At the DFT (r2SCAN) level, AlP (F-43m) at a substitutional Be doping level of 3.8×10²⁰ cm⁻³ (Al-site dopant fraction x = 1.56%) (non-SOC calculation, ordered array of neutral impurities, host at its undoped r2SCAN lattice constants) (remark: the same calculation in HSE06 missed its lab check) shows a hole conductivity effective mass of 0.648 m_e and an unscreened plasma energy ħω_p of 0.899 eV.
According to LAK on r²SCAN geometries, BAs (F-43m) with a substitutional zinc concentration of 1.1×10²¹ cm⁻³ (3.12% of the boron sublattice) (periodic charge-neutral doping, pristine r2SCAN lattice constants, SOC not included) (remark: the same calculation in HSE06 missed its lab check) has a hole conductivity effective mass of 0.378 m_e and an unscreened plasma energy ħω_p of 2.04 eV.
According to DFT (r2SCAN), F-43m BP with [Be_B] = 1.3×10²¹ cm⁻³ (3.12% of B sites) (non-SOC calculation, ordered array of neutral impurities, host at its undoped r2SCAN lattice constants) (remark: the same calculation in HSE06 missed its lab check) has a hole conductivity effective mass of 0.425 m_e and an unscreened plasma energy ħω_p of 2.08 eV.
According to LAK on r²SCAN geometries, F-43m AlSb with [C_Sb] = 1.1×10²¹ cm⁻³ (6.25% of Sb sites) (regular array of uncharged dopant atoms, r2SCAN+rVV10-optimized cell of the undoped host, spin-orbit effects omitted) (remark: the same calculation in HSE06 missed its lab check) has a hole conductivity effective mass of 0.453 m_e and an unscreened plasma energy ħω_p of 1.80 eV.